| Formula | Space group | Case | Theory | Remark | Result | measured |
|---|---|---|---|---|---|---|
| zirconium vanadium boride (ZrVB₄) | P6/mmm | - | OFR2 | - | electronic density of states near the Fermi level (within about 0.4 eV) 0.340 states/eV per atom | - |
| NaMg2AlSeS3 | Cm | - | GGA-PBEsol | - | V/N 23.3 A^3/atom | - |
| francium rubidium tantalum telluride (FrRb₂TaTe₄) | I-42m | (100) surface, slab thickness = 8.7 Å | HSE | - | surface energy 0.13 J/m2 | - |
| calcium mercury bromide (CaHgBr₂) | R-3m | (11-20) surface, slab thickness = 10.4 Å | HSE | - | calculated lowest direct band-gap energy E_dir 3.612 eV | - |
| ThTlTe₂Br | P2₁/m | - | TASK | - | calculated lowest direct band-gap energy E_dir 2.643 eV | - |
| intermetallic FeCu₂Al₄ | Fmmm | - | r²SCAN | - | electronic density of states near the Fermi level (within about 0.4 eV) 0.466 states/eV per atom | - |
| rhombohedral BiAlO₃ | R3c | vanadium-on-Bi substitution, 1 in every 8 substituted | GGA-PBEsol | doubtful | calculated largest gap near E_F 1.437 eV | - |
| Al₇P₄As₃ | R3 | - | r²SCAN | - | V/N 21.5 A^3/atom | - |
| manganese vanadium silicide (Mn₃V₃Si₂) | Pn-3m | - | MACE-MPA-0 (machine-learned potential) | doubtful: the cell and its end members may not have kept one structure | mixing energy relative to Mn₃Si and V₃Si in the Fm-3m structure 25.41 meV per atom | - |
| Sc4VRu5 | P4/mmm | neutral Ru vacancy (site 1 of 3), 40-atom cell, from the pure elements | PET-OMat-S (machine-learned potential) | - | defect formation energy 0.85 eV | - |
| imiterite (Ag2HgS2) | P21/c | (010) surface, 7.9 Å film | HSE | - | ionization potential 5.86 eV | - |
| strontium calcium oxide (SrCa₂O₃) | P-3m1 | (10-10) surface, slab thickness = 9.0 Å | GGA-PBEsol | - | surface energy 1.90 J/m2 | - |
| ferric arsenate (FeAsO₄) | P-1 | Co-on-Fe substitution (Co_Fe), 1 in every 10 substituted | GGA-PBEsol | - | substitution energy E_sub 1.42 eV | - |
| intermetallic La₃Pt₇Ag₂ | C2/m | neutral vacant Ag site (Va_Ag), 36-atom simulation cell, with respect to the elemental phases | GGA-PBEsol | doubtful: a reported test of magnetic order or of stability may not show what is said of it | defect formation energy 0.28 eV | - |
| intermetallic Ba₅Sr₄ | I4/mmm | (100) surface, slab thickness = 21.5 Å | GGA-PBEsol | - | surface energy 0.38 J/m2 | - |
| palladium selenide (Pd₃Se₂) | R32 | - | r²SCAN | - | electronic density of states near the Fermi level (within about 0.2 eV) 0.348 states/eV per atom | - |
| intermetallic HfCu₂ | I4/mmm | (110) surface, slab thickness = 11.5 Å | DFT-LDA | - | electronic density of states near the Fermi level (within about 0.2 eV) 0.477 states/eV per atom | - |
| V5Mo4 | I4/mmm | neutral N interstitial, 27-atom cell | OFR2 | - | electronic density of states near the Fermi level (within about 0.4 eV) 0.800 states/eV per atom | - |
| titanium gallium nitride (Ti₄GaN₂) | Cmcm | Ge-on-Ga substitution (Ge_Ga), 1 in every 6 substituted | HSE | - | substitution energy E_sub -0.37 eV | - |
| Hf3Co2Au3 | P-62m | (10-10) surface, 12.0 Å film | HSE | doubtful: it includes the strain energy of another functional's geometry | surface energy 2.40 J/m2 | - |
| magnesium orthosilicate (Mg₂SiO₄) | Cmc2₁ | C-on-O substitution (C_O) (site 1 of 4), 1 in every 24 substituted | DD-r2SCANH | doubtful | calculated largest gap near E_F 4.638 eV | undoped Mg2SiO4 (forsterite, Pnma): band gap = 8.7 eV (300 K, normal-incidence specular reflectance) |
| Fe4Pt3Ni7 | P4/mmm | Co substituting for Fe (site 2 of 2), 12.5% Co | r²SCAN | - | electronic density of states near the Fermi level (within about 0.4 eV) 0.864 states/eV per atom; spin polarisation near the Fermi level -59.50 %; total spin moment per cell 34.88 Bohr magnetons; largest single-site spin moment (m_max) 3.059 Bohr magnetons | - |
| intermetallic CoAl₃ | P4₂/mnm | (100) surface, slab thickness = 12.4 Å | HSE | - | electronic density of states near the Fermi level (within about 0.2 eV) 0.336 states/eV per atom | - |
| copper(II) tantalate (CuTa₂O₆) | P-1 | Hf-on-Ta substitution (Hf_Ta), 1 in every 8 substituted | r²SCAN | not the ground state | cell parameter a 3.875 angstrom; lattice parameter b 5.170 angstrom; unit cell dimension c 6.407 angstrom; avg. dopant–NN distance (6 neighbors) 2.091 angstrom; volumetric strain based on volume per atom -0.187 % | - |
| Li₄Cd₂Si₂SeS₅Te₂ | P1 | - | r²SCAN | doubtful: it includes the strain energy of another functional's geometry | mixing energy relative to Li₂CdSiSe₃Te and Li₂CdSiS₃Te in the Cm structure -0.251 meV per atom | - |
| magnesium boron nitride (Mg₃BN₃) | P6₃/m | neutral vacant Mg site (Va_Mg), 28-atom simulation cell, with respect to the elemental phases | rMS-RPBEl | - | defect formation energy 4.60 eV | - |
| CsBC₂F₈ | P2₁/m | (010) surface, slab thickness = 11.3 Å | GGA-PBEsol | - | surface energy 0.07 J/m2 | - |
| AsP3 | P-1 | - | RPA@r2SCAN | - | formation enthalpy 0.02 eV/atom | - |
| PuO2 | Fm-3m | neutral O vacancy, 24-atom cell, O-rich | GGA-PBEsol | - | defect formation energy 4.07 eV | - |
| aluminum gallium selenide (AlGa₃Se₆) | Cm | - | PET-MAD-S 1.6 (machine-learned potential) | - | bulk modulus B_0 29 GPa | - |
| TiHg | - | (101) film, about 14 Å thick, with Cd for the outermost Hg | GGA-PBEsol | doubtful | E_vac − E_F 4.43 eV | - |
| Mo₃SnS₆Se₂ | P3m1 | Al-on-Sn substitution (Al_Sn), 1 in every 4 substituted | rVV10 | - | substitution energy E_sub -2.11 eV | - |